Computed values

crystal	system	functional	remark	result
Zn2SnO4 (P4122) with Si at 1.5×10²¹ cm⁻³ on 6.25% of Zn sites	periodic array of neutral dopants, site beside 4 O, at the undoped r2SCAN lattice, site symmetry 2, no spin-orbit coupling	DFT (r2SCAN)	not checked against measurements; another form is close in energy, and other methods may prefer it	ΔE_VBM (doped minus undoped, host cores aligned) -0.077 eV; VBM spectral weight 86 %; fraction of the valence band edge state on silicon 0.0 %; E_C(doped) − E_C(undoped) with the host cores aligned -0.215 eV; CBM spectral weight 96 %; proportion of the CBM wavefunction residing on Si 1.5 %
Si3Ge (P-4m2) with Te on 3.12% of the Ge sites (3.8×10²⁰ cm⁻³)	ordered alloy, periodic array of neutral dopants, at the undoped r2SCAN lattice, no spin-orbit coupling	TASK on r2SCAN geometries	not checked against measurements	ΔE_VBM (doped minus undoped, host cores aligned) -0.044 eV; VBM spectral weight 99 %; fraction of the valence band edge state on tellurium 1.1 %; E_C(doped) − E_C(undoped) with the host cores aligned -0.296 eV; CBM spectral weight 72 %; proportion of the CBM wavefunction residing on Te 10 %
F-doped 2H-WSe2 (P63/mmc) with 2.08% of Se sites substituted (6.7×10²⁰ cm⁻³)	bulk layered crystal, periodic array of neutral dopants, at the undoped r2SCAN+rVV10 lattice, site symmetry m, no spin-orbit coupling	r2SCAN on r2SCAN+rVV10 geometries	not checked against measurements; another form is close in energy, and other methods may prefer it	ΔE_VBM (doped minus undoped, host cores aligned) -0.005 eV; VBM spectral weight 98 %; fraction of the valence band edge state on fluorine 0.2 %; energy of the minority-spin valence band edge relative to the majority-spin edge 0.015 eV; E_C(doped) − E_C(undoped) with the host cores aligned 0.008 eV; CBM spectral weight 93 %
GaAlAs2 (P-4m2) with Cd on 6.25% of the Ga sites (6.8×10²⁰ cm⁻³)	ordered alloy, periodic array of neutral dopants, at the undoped r2SCAN lattice, no spin-orbit coupling	TASK on r2SCAN geometries	not checked against measurements	ΔE_VBM (doped minus undoped, host cores aligned) 0.117 eV; VBM spectral weight 91 %; fraction of the valence band edge state on cadmium 3.6 %; E_C(doped) − E_C(undoped) with the host cores aligned 0.064 eV; CBM spectral weight 85 %; proportion of the CBM wavefunction residing on Cd 0.3 %
GaN (P63mc) with Sn on 6.25% of the N sites (2.7×10²¹ cm⁻³)	periodic array of neutral dopants, at the undoped r2SCAN lattice, no spin-orbit coupling	TASK on r2SCAN geometries	not checked against measurements	ΔE_VBM (doped minus undoped, host cores aligned) -0.134 eV; VBM spectral weight 63 %; fraction of the valence band edge state on tin 0.4 %; energy of the minority-spin valence band edge relative to the majority-spin edge 0.008 eV; E_C(doped) − E_C(undoped) with the host cores aligned -0.157 eV; CBM spectral weight 73 %
Te-doped 2H-MoS2 (P63/mmc) with 2.08% of S sites substituted (7.7×10²⁰ cm⁻³)	bulk layered crystal, periodic array of neutral dopants, at the undoped r2SCAN+rVV10 lattice, no spin-orbit coupling	HSE06 on r2SCAN+rVV10 geometries	not checked against measurements	ΔE_VBM (doped minus undoped, host cores aligned) 0.012 eV; VBM spectral weight 99 %; fraction of the valence band edge state on tellurium 0.7 %; E_C(doped) − E_C(undoped) with the host cores aligned -0.031 eV; CBM spectral weight 94 %; proportion of the CBM wavefunction residing on Te 2.3 %
Zn2SnO4 (P4122) with Ce at 1.5×10²¹ cm⁻³ on 6.25% of Zn sites	periodic array of neutral dopants, site beside 4 O, at the undoped r2SCAN lattice, site symmetry 2, no spin-orbit coupling	HSE06 on r2SCAN geometries	not checked against measurements	ΔE_VBM (doped minus undoped, host cores aligned) -0.078 eV; VBM spectral weight 94 %; fraction of the valence band edge state on cerium 0.3 %; E_C(doped) − E_C(undoped) with the host cores aligned -0.075 eV; CBM spectral weight 92 %; proportion of the CBM wavefunction residing on Ce 0.9 %
α-Ga2O3 (R-3c) with In on 6.25% of the Ga sites (2.6×10²¹ cm⁻³)	periodic array of neutral dopants, at the undoped r2SCAN lattice, no spin-orbit coupling	TASK on r2SCAN geometries	not checked against measurements	ΔE_VBM (doped minus undoped, host cores aligned) -0.010 eV; VBM spectral weight 97 %; fraction of the valence band edge state on indium 2.5 %; E_C(doped) − E_C(undoped) with the host cores aligned 0.004 eV; CBM spectral weight 99 %; proportion of the CBM wavefunction residing on In 4.6 %
GaAlAs2 (P-4m2) with Te on 3.12% of the As sites (6.8×10²⁰ cm⁻³)	ordered alloy, periodic array of neutral dopants, at the undoped r2SCAN lattice, no spin-orbit coupling	TASK on r2SCAN geometries	not checked against measurements	ΔE_VBM (doped minus undoped, host cores aligned) -0.056 eV; VBM spectral weight 99 %; fraction of the valence band edge state on tellurium 2.6 %; E_C(doped) − E_C(undoped) with the host cores aligned -0.062 eV; CBM spectral weight 99 %; proportion of the CBM wavefunction residing on Te 1.7 %
ZnSe (F-43m) with Cl on 1.56% of the Se sites (3.4×10²⁰ cm⁻³)	periodic array of neutral dopants, at the undoped r2SCAN lattice, no spin-orbit coupling	DFT (r2SCAN)	not checked against measurements	ΔE_VBM (doped minus undoped, host cores aligned) -0.028 eV; VBM spectral weight 96 %; fraction of the valence band edge state on chlorine 0.2 %; E_C(doped) − E_C(undoped) with the host cores aligned -0.056 eV; CBM spectral weight 99 %; proportion of the CBM wavefunction residing on Cl 0.8 %
Zn2SnO4 (P4122) with In on 12.5% of the Zn sites (3.1×10²¹ cm⁻³)	periodic array of neutral dopants, site beside 4 O, at the undoped r2SCAN lattice, site symmetry 2, no spin-orbit coupling	DFT (r2SCAN)	not checked against measurements; another form is close in energy, and other methods may prefer it	ΔE_VBM (doped minus undoped, host cores aligned) -0.097 eV; VBM spectral weight 98 %; fraction of the valence band edge state on indium 0.4 %; E_C(doped) − E_C(undoped) with the host cores aligned -0.384 eV; CBM spectral weight 97 %; proportion of the CBM wavefunction residing on In 15 %
SiC (polytype 4H, P63mc) with 7.6×10²⁰ cm⁻³ of Se impurities at 1.56% occupancy of the Si sublattice	periodic array of neutral dopants, site beside 4 C (quasi-cubic), at the undoped r2SCAN lattice, site symmetry 3m, no spin-orbit coupling	DFT (r2SCAN)	not checked against measurements; another form is close in energy, and other methods may prefer it	ΔE_VBM (doped minus undoped, host cores aligned) -0.026 eV; VBM spectral weight 99 %; fraction of the valence band edge state on selenium 0.3 %; E_C(doped) − E_C(undoped) with the host cores aligned -0.117 eV; CBM spectral weight 77 %; proportion of the CBM wavefunction residing on Se 10 %
InGaZnO4 (R3m) with I on 1.56% of the O sites (7.7×10²⁰ cm⁻³)	crystal with Ga and Zn in separate layers, periodic array of neutral dopants, site beside 1 Ga and 3 Zn, at the undoped r2SCAN lattice, no spin-orbit coupling	LAK on r2SCAN geometries	not checked against measurements	ΔE_VBM (doped minus undoped, host cores aligned) -0.011 eV; VBM spectral weight 63 %; fraction of the valence band edge state on iodine 15 %; E_C(doped) − E_C(undoped) with the host cores aligned 0.016 eV; CBM spectral weight 97 %; proportion of the CBM wavefunction residing on I 0.7 %
I-doped 2H-WS2 (P63/mmc) with 1% of S sites substituted (3.7×10²⁰ cm⁻³)	bulk layered crystal, periodic array of neutral dopants, at the undoped r2SCAN+rVV10 lattice, no spin-orbit coupling	LAK on r2SCAN+rVV10 geometries	not checked against measurements; its carriers are neither clearly free nor bound	ΔE_VBM (doped minus undoped, host cores aligned) -0.012 eV; VBM spectral weight 99 %; fraction of the valence band edge state on iodine 0.1 %; energy of the minority-spin valence band edge relative to the majority-spin edge 0.013 eV
Hf-substituted cubic SrTiO3 (Pm-3m) ([Hf] = 2.1×10²¹ cm⁻³, 12.5% of Ti sites)	periodic array of neutral dopants, at the undoped r2SCAN lattice, no spin-orbit coupling	HSE06 on r2SCAN geometries	not checked against measurements; forms that distort the whole host were lower	ΔE_VBM (doped minus undoped, host cores aligned) -0.052 eV; VBM spectral weight 100 %; fraction of the valence band edge state on hafnium 0.0 %; E_C(doped) − E_C(undoped) with the host cores aligned 0.065 eV; CBM spectral weight 74 %; proportion of the CBM wavefunction residing on Hf 0.7 %
AlAs (space group F-43m) doped with 6.8×10²⁰ cm⁻³ O occupying 3.12% of the As sublattice	periodic array of neutral dopants, at the undoped r2SCAN lattice, site symmetry 3m, no spin-orbit coupling	LAK on r2SCAN geometries	not checked against measurements	ΔE_VBM (doped minus undoped, host cores aligned) -0.025 eV; VBM spectral weight 89 %; fraction of the valence band edge state on oxygen 0.6 %; energy of the minority-spin valence band edge relative to the majority-spin edge 0.012 eV; E_C(doped) − E_C(undoped) with the host cores aligned 0.051 eV; CBM spectral weight 89 %
C-doped GaAlAs2 (P-4m2, 1.4×10²¹ cm⁻³, 12.5% of Al sites substituted)	ordered alloy, periodic array of neutral dopants, at the undoped r2SCAN lattice, no spin-orbit coupling	LAK on r2SCAN geometries	not checked against measurements	ΔE_VBM (doped minus undoped, host cores aligned) 0.019 eV; VBM spectral weight 95 %; fraction of the valence band edge state on carbon 1.3 %; energy of the minority-spin valence band edge relative to the majority-spin edge 0.031 eV; E_C(doped) − E_C(undoped) with the host cores aligned -0.105 eV; CBM spectral weight 88 %
heavily beryllium-doped AlAs (F-43m, 1.4×10²¹ dopant atoms/cm³ on 6.25% of the aluminum sites)	periodic array of neutral dopants, at the undoped r2SCAN lattice, no spin-orbit coupling	TASK on r2SCAN geometries	not checked against measurements	ΔE_VBM (doped minus undoped, host cores aligned) 0.162 eV; VBM spectral weight 98 %; fraction of the valence band edge state on beryllium 1.3 %; E_C(doped) − E_C(undoped) with the host cores aligned 0.138 eV; CBM spectral weight 100 %; proportion of the CBM wavefunction residing on Be 2.0 %
Ce-doped anatase TiO2 (I41/amd) with 6.25% of the Ti sites substituted (1.8×10²¹ cm⁻³)	periodic array of neutral dopants, at the undoped r2SCAN lattice, no spin-orbit coupling	TASK on r2SCAN geometries	not checked against measurements	ΔE_VBM (doped minus undoped, host cores aligned) -0.018 eV; VBM spectral weight 91 %; fraction of the valence band edge state on cerium 3.1 %; E_C(doped) − E_C(undoped) with the host cores aligned 0.044 eV; CBM spectral weight 84 %; proportion of the CBM wavefunction residing on Ce 0.2 %
InAs (space group F-43m) doped with 5.6×10²⁰ cm⁻³ Al occupying 3.12% of the In sublattice	periodic array of neutral dopants, at the undoped r2SCAN+rVV10 lattice, no spin-orbit coupling	TASK on r2SCAN geometries	not checked against measurements	ΔE_VBM (doped minus undoped, host cores aligned) -0.023 eV; VBM spectral weight 99 %; fraction of the valence band edge state on aluminum 0.3 %; E_C(doped) − E_C(undoped) with the host cores aligned 0.021 eV; CBM spectral weight 100 %; proportion of the CBM wavefunction residing on Al 1.0 %
S-doped 2H-WSe2 (P63/mmc) with 1% of Se sites substituted (3.2×10²⁰ cm⁻³)	bulk layered crystal, periodic array of neutral dopants, at the undoped r2SCAN+rVV10 lattice, no spin-orbit coupling	TASK on r2SCAN+rVV10 geometries	not checked against measurements	ΔE_VBM (doped minus undoped, host cores aligned) 0.004 eV; VBM spectral weight 100 %; fraction of the valence band edge state on sulfur 0.4 %; E_C(doped) − E_C(undoped) with the host cores aligned 0.004 eV; CBM spectral weight 100 %; proportion of the CBM wavefunction residing on S 0.2 %
In_Zn-doped cubic ZnS (F-43m) at 3.12% Zn-site occupancy (8.0×10^20 cm^-3)	periodic array of neutral dopants, at the undoped r2SCAN lattice, no spin-orbit coupling	DFT (r2SCAN)	not checked against measurements; its carriers are neither clearly free nor bound	ΔE_VBM (doped minus undoped, host cores aligned) 0.002 eV; VBM spectral weight 98 %; fraction of the valence band edge state on indium 0.4 %; energy of the minority-spin valence band edge relative to the majority-spin edge 0.015 eV
hexagonal GaN (P63mc) with Al substituting for 6.25% of the Ga atoms (2.7×10²¹ cm⁻³)	periodic array of neutral dopants, at the undoped r2SCAN lattice, no spin-orbit coupling	HSE06 on r2SCAN geometries	not checked against measurements	ΔE_VBM (doped minus undoped, host cores aligned) -0.039 eV; VBM spectral weight 97 %; fraction of the valence band edge state on aluminum 0.5 %; E_C(doped) − E_C(undoped) with the host cores aligned 0.050 eV; CBM spectral weight 100 %; proportion of the CBM wavefunction residing on Al 1.1 %
GaN (P63mc) with Hf on 6.25% of the Ga sites (2.7×10²¹ cm⁻³)	periodic array of neutral dopants, at the undoped r2SCAN lattice, no spin-orbit coupling	DFT (r2SCAN)	not checked against measurements	ΔE_VBM (doped minus undoped, host cores aligned) -0.120 eV; VBM spectral weight 82 %; fraction of the valence band edge state on hafnium 0.5 %; E_C(doped) − E_C(undoped) with the host cores aligned -0.066 eV; CBM spectral weight 97 %; proportion of the CBM wavefunction residing on Hf 1.2 %